Crystal  System  Functional  Remark  Result
single oxygen vacancy near the interface between (100)-oriented orthorhombic Hf0.5Zr0.5O2 and the amorphous SiO2 beneath it  1.8 Å into the orthorhombic Hf0.5Zr0.5O2 from interface 1, at a site bonded to 2 Hf + 1 Zr  r²SCAN  one site in one model; the defect moves or rebonds away from this site; the same calculation in HSE06 missed its lab check  (+2/0) charge transition level above the VBM of orthorhombic Hf0.5Zr0.5O2 4.20 eV
single oxygen vacancy near the interface between (100)-oriented orthorhombic Hf0.5Zr0.5O2 and the amorphous Al2O3 beneath it  0.0 Å into the amorphous Al2O3 from interface 1, at a site bonded to 2 Al + 1 Hf + 1 Zr  HSE  one site in one model; one charge is only metastable; the glass itself may hold the carrier; this method missed its lab check  (-1/-2) charge transition level above the VBM of orthorhombic Hf0.5Zr0.5O2 5.73 eV; transition level below conduction band of orthorhombic Hf0.5Zr0.5O2 (-1/-2) -0.17 eV; -1/-2 trap level above the valence band edge of amorphous Al2O3 5.40 eV; trap depth below the conduction band of amorphous Al2O3, -1/-2 transition 0.04 eV